First-principles data

Au5Ag6Cu in #71 by vdW-DF2 (remark: doubtful: it includes the strain energy of another functional's geometry) → E_f 0.09 eV/atom
NaLiTa2S4 in #164 by SevenNet-0 (machine-learned potential) → E_f -1.22 eV/atom
Pb7Ge5O16 in #6 by DFT (PBEsol) → E_f -1.08 eV/atom
BaPd5Au7 in #44 by PET-OMat-S (machine-learned potential) → E_f -0.26 eV/atom
CoNi2Zn in #166 by SevenNet-l3i5 (machine-learned potential) → E_f -0.07 eV/atom
orthorhombic perovskite PbZrO3 in #55 by SevenNet-0+D3(BJ) (machine-learned potential) → E_f -2.52 eV/atom
K2Rh2Se3S in Cm by DFT (PBEsol) → E_f -0.75 eV/atom
La4N2SSe2 in #12 by DFT (PBEsol) → E_f -1.92 eV/atom